amorphous Ga-Zn oxide (Ga:Zn = 1:2), Ga atom (with a share of the trapped electrons; neighbours O at 1.84, 1.89 and 1.96 Å; nearest metal Zn at 2.52 Å; 1.59 Å from the defect) at an O vacancy holding one H (charge -1; as H on metal; the missing O was bonded to 1 Ga and 2 Zn; nearest metals Zn at 1.4 Å, Ga at 1.6 Å, Zn at 2.3 Å, Zn at 3.2 Å and Zn at 3.3 Å) by r²SCAN (remark: a learned potential made the glass; metals trap two of the electrons, and in HSE06 such forms are almost never as stable as charge +1) -> change in atomic-sphere s occupancy Δns (same atom, with the defect minus without) 0.10